Ba2NiPdO5 (space group P-1) was studied in r²SCAN, where its computed band gap equals 1.3 eV.
Within HSE, Be<sub>3</sub>Al<sub>2</sub>C<sub>3</sub> (space group R-3m, rhombohedral) is found to have a computed band gap of 1.8 eV.
Within r²SCAN, Fe3Ni (space group P4/mmm) is found to have a computed band gap of 0.0 eV.
Cs<sub>2</sub>LiYF<sub>6</sub> (space group Fm-3m, cubic) was studied in G0W0 with spin-orbit coupling, where its computed band gap equals 11.6 eV.
Within r2SCAN+rVV10, CuAu<sub>2</sub>TiSe<sub>4</sub> (space group P-42m, tetragonal) is found to have a computed band gap of 0.0 eV.
TlPr<sub>2</sub>MnTe<sub>5</sub> (space group C2/m, monoclinic) was studied in r²SCAN (remark: 4f levels left out), where its computed band gap equals 0.0 eV.
Within HSE, Ag<sub>4</sub>CdFe<sub>2</sub>SnO<sub>8</sub> (space group P2/c, monoclinic) is found to have a computed band gap of 1.8 eV.
CuTaWO<sub>7</sub> (space group Cc, monoclinic) was studied in r2SCAN+rVV10, where its computed band gap equals 0.8 eV.
In experiments on Sn (α), the band gap is 0.0 eV (300 K, direct). tin (Sn) (space group P4<sub>2</sub>/ncm, tetragonal) (ISPIN = 1) was studied in r2SCAN+rVV10, where its computed band gap equals 0.3 eV.
Within r²SCAN, Cu4MgSc4Ti2S12 (space group R-3m) is found to have a computed band gap of 0.0 eV.
Within r2SCAN+U, Tm<sub>4</sub>FeSbO<sub>10</sub> (space group Pm, monoclinic) (remark: 4f levels left out) is found to have a computed band gap of 1.8 eV.
NaLi<sub>3</sub>N (space group Fd-3m, cubic) was studied in HSE, where its computed band gap equals 0.0 eV.